Computed values

rhombohedral GaSi2AsTe6 (R3, No. 146), temperature: 600, bands: hse06, carriers: holes, doping: 19
functional: phonons at Γ and the response to a field (r²SCAN+rVV10)
total (electronic + ionic) dielectric constant passed to AMSET: 31.3
effective polar optical phonon energy ħω_po: 17 meV

cubic TaCoSi (F-43m, No. 216), temperature: 300, bands: hse06, carriers: holes, doping: 19
functional: phonons at Γ and the response to a field (r²SCAN)
total (electronic + ionic) dielectric constant passed to AMSET: 27.4
effective polar optical phonon energy ħω_po: 45 meV

tetragonal NaCu2VO4 (I-42m, No. 121), temperature: 600, bands: hse06, carriers: holes, doping: 19
functional: phonons at Γ and the response to a field (r²SCAN+U)
total (electronic + ionic) dielectric constant passed to AMSET: 9.2
effective polar optical phonon energy ħω_po: 48 meV

orthorhombic PdAu2Si2Se6 (Pbam, No. 55), temperature: 900, bands: hse06, carriers: holes, doping: 19
functional: phonons at Γ and the response to a field (r²SCAN+rVV10)
total (electronic + ionic) dielectric constant passed to AMSET: 8.3
effective polar optical phonon energy ħω_po: 30 meV

tetragonal Cd2GeTe4 (I-4, No. 82), temperature: 600, bands: hse06, carriers: electrons, doping: 19
functional: phonons at Γ and the response to a field (r²SCAN+rVV10)
total (electronic + ionic) dielectric constant passed to AMSET: 12.6
effective polar optical phonon energy ħω_po: 18 meV

Te7S (P3221), temperature: 600, bands: hse06, carriers: electrons, doping: 19
functional: phonons at Γ and the response to a field (r²SCAN+rVV10)
total (electronic + ionic) dielectric constant passed to AMSET: 35.9
effective polar optical phonon energy ħω_po: 12 meV

rhombohedral YCo4Sn3Sb9 (R3, No. 146), temperature: 300, bands: hse06, carriers: electrons, doping: 19
functional: phonons at Γ and the response to a field (r²SCAN+rVV10)
total (electronic + ionic) dielectric constant passed to AMSET: 94.9
effective polar optical phonon energy ħω_po: 11 meV

orthorhombic AlSbTe (Pnma, No. 62), temperature: 600, bands: hse06, carriers: electrons, doping: 19
functional: phonons at Γ and the response to a field (r²SCAN)
total (electronic + ionic) dielectric constant passed to AMSET: 11.3
effective polar optical phonon energy ħω_po: 33 meV

tetragonal CuIn5Te8 (I-4m2, No. 119), temperature: 600, bands: hse06, carriers: holes, doping: 19
functional: phonons at Γ and the response to a field (r²SCAN+rVV10)
total (electronic + ionic) dielectric constant passed to AMSET: 13.0
effective polar optical phonon energy ħω_po: 16 meV

tetragonal Ga2Te5 (I4/m, No. 87), temperature: 600, carriers: holes, doping: 19
functional: phonons at Γ and the response to a field (r²SCAN+rVV10)
total (electronic + ionic) dielectric constant passed to AMSET: 22.0
effective polar optical phonon energy ħω_po: 19 meV

rhombohedral ordered Mg0.25Cd0.75Te2 (R-3, No. 148), temperature: 900, bands: hse06, carriers: electrons, doping: 19
functional: phonons at Γ and the response to a field (r²SCAN+rVV10)
total (electronic + ionic) dielectric constant passed to AMSET: 18.9
effective polar optical phonon energy ħω_po: 15 meV

LaNb3S6 (P6322), temperature: 900, carriers: holes, doping: 19
functional: phonons at Γ and the response to a field (r²SCAN+rVV10)
total (electronic + ionic) dielectric constant passed to AMSET: 14.7
effective polar optical phonon energy ħω_po: 22 meV

MgAs2Te2Se2 (Pnma)
functional: phonons at Γ and the response to a field (r²SCAN+rVV10)
total (electronic + ionic) dielectric constant passed to AMSET: 18.3
effective polar optical phonon energy ħω_po: 17 meV

trigonal ordered PbSb0.25P0.75 (P-3, No. 147), temperature: 600, bands: hse06, carriers: holes, doping: 19
functional: phonons at Γ and the response to a field (r²SCAN+rVV10)
total (electronic + ionic) dielectric constant passed to AMSET: 18.8
effective polar optical phonon energy ħω_po: 17 meV

Th2Ni2InBi (I-42d), temperature: 900, bands: hse06, carriers: electrons, doping: 19
functional: phonons at Γ and the response to a field (r²SCAN)
total (electronic + ionic) dielectric constant passed to AMSET: 33.9
effective polar optical phonon energy ħω_po: 19 meV

beta-Ga2O3 (C2/m)
functional: phonons at Γ and the response to a field (r²SCAN)
total (electronic + ionic) dielectric constant passed to AMSET: 10.9
effective polar optical phonon energy ħω_po: 67 meV